Calculations on Pd$_{2}$LaGe$_{2}$ (I4/mmm, No. 139) with r2SCAN meta-GGA yield a formation energy per atom of -0.89 eV atom⁻¹. With r2SCAN meta-GGA, we obtain for Lu2Ta15Rh3 (P4/mmm) (no spin) a formation energy per atom of -0.26 eV atom⁻¹. Calculations on Rh$_{7}$Si$_{6}$Te$_{8}$ (P2$_{1}$/c, No. 14) with r2SCAN meta-GGA yield a formation energy per atom of -0.53 eV atom⁻¹. Calculations on PdK$_{2}$Te$_{2}$ (Immm, No. 71) with r2SCAN+rVV10 yield a formation energy per atom of -0.93 eV atom⁻¹.